Formula  Space group  Method  G-modulus [GPa]  Young's modulus [GPa]
tetragonal CrMn  P4/nmm  r²SCAN  75  175
hexagonal Ti6Si2B  P-62m  PBE  103.4  252
tetragonal CeCo2Si2  I4/mmm  PBE  85.1  212
tetragonal LaPtGe  I4_1md  r²SCAN  33  90